formula; space group; system; method; remark; average DOS within approximately ±0.4 eV of the Fermi level [states/eV per atom]
zirconium nitride (ZrN); No. 194; +0.8% biaxial strain in the (0001) plane; LAK; -; 0.243
MoReS2Te2; No. 44; -; DFT (r2SCAN); doubtful: the average over energy may be far from the value at the Fermi level itself, and can even change the other way; 0.382